- Pd8In2Se (space group P4/mmm): r2SCAN meta-GGA mean Bader charge (Pd) -0.19 e, mean Bader charge (In) 0.86 e, mean Bader charge (Se) -0.17 e
- Ba2Ni2Ir (space group R-3m): r²SCAN+rVV10 mean interband ε2 from 800 to 2500 nm 22